Simulation summary

When Hf on the Sc site (HfSc) in tetragonal Au2IrSc in P4/mmm, no. 123 (1 in 8) is calculated with PBEsol, the substitution energy is 0.43 eV.